DFT results

the surface ring cyclo[C(CH)CCCHCH] on Si-terminated IrSi(011) (in the setting with b < a < c) was studied in rev-vdW-DF2, where its net adsorbate charge (Bader partitioning of the electron density) equals -1.54 e, its work function change upon adsorption at one adsorbate per 1.57 nm² equals -0.22 eV and its highest harmonic vibrational frequency of the adsorbate equals 3123 cm^-1. The reaction O-H* + Hf(NMe2)4 → O-Hf(NMe2)3* + HNMe2 (Hf(NMe2)4 = tetrakis(dimethylamido)hafnium) on hydroxylated wurtzite ZnO(0001), with 5.6 bridging OH per nm² (1.08 nm² cell, gas at 10 Pa) was studied in transition-state theory on HSE06-D3(BJ)//r²SCAN+rVV10 (remark: r2SCAN+rVV10 missed its lab check on sticking probabilities; crowded by its periodic images; includes a rearrangement of the surface; the polar slab has an unscreened field), where its log₁₀ of the net reaction rate per surface site (s⁻¹) at 150 °C, side reactions ignored equals 4.1, its log₁₀ of the net reaction rate per surface site (s⁻¹) at 250 °C, side reactions ignored equals 4.1, its log₁₀ of the net reaction rate per surface site (s⁻¹) at 350 °C, side reactions ignored equals 4.0 and its log₁₀ of the net reaction rate per surface site (s⁻¹) at 450 °C, side reactions ignored equals 4.0.